{"compound": "Tl-doped GaP (F-43m, 7.7×10²⁰ cm⁻³, 3.12% of Ga sites substituted)", "system": "periodically repeated neutral dopants, lattice constants fixed at the undoped r2SCAN values, no SOC", "method": "HSE06 on r²SCAN geometries", "remark": "this method missed its lab check", "theoretical change in the band gap on doping (between the host-like band edges) [eV]": -0.035}
{"compound": "reconstructed variant of F-bearing amorphous SiO2", "system": "one impact of a neutral 25 eV Xe atom, θ = 0° from the surface normal, impact parameter b = 0.56 Å (F, depth 1.4 Å) and 0.92 Å (Si, depth 2.3 Å), T_slab = 0 K, depth = 0 at the topmost host atom, negative above", "method": "r²SCAN molecular dynamics", "remark": "the total energy wasn't well conserved; one trajectory, not a mean; a learned potential made the glass", "kinetic energy of the projectile (at 1.3 fs) [eV]": 25.03, "kinetic energy of the projectile (at 11.6 fs) [eV]": 24.89, "kinetic energy of the projectile (at 22.4 fs) [eV]": 23.65, "kinetic energy of the projectile (at 33.9 fs) [eV]": 18.23, "kinetic energy of the projectile (at 47.1 fs) [eV]": 12.39, "kinetic energy of the projectile (at 63.3 fs) [eV]": 8.00}
{"compound": "gas-phase addition of BCl3 to VOCl3 to form V(BCl2O)Cl4", "method": "CCSD(T)//ωB97X-D3(BJ)", "remark": "not checked against measurements; its basis overbinds saddles with such heavy atoms, so the barrier is probably too low", "transition-state enthalpy at 298 K (relative to the separated reactants, singlet path, step 2 of 2) [kJ/mol]": 60.0}
{"compound": "short-circuited NiSi2(111)/wz-Zn0.67Mg0.33O(0001)/NiSi2(111) heterostructure with each electrode terminated by its Si plane", "system": "8 cation planes thick, ordered alloy with zigzag chains of the rarer cation, fluorite-type NiSi2 strained to fit the film, abrupt single-domain model, planes counted from the interface that the polarization points away from", "method": "r²SCAN+rVV10", "remark": "not checked against measurements", "out-of-plane polar cation-anion offset in cation plane 7 [Å]": 0.60, "out-of-plane polar cation-anion offset in cation plane 8 [Å]": 0.65}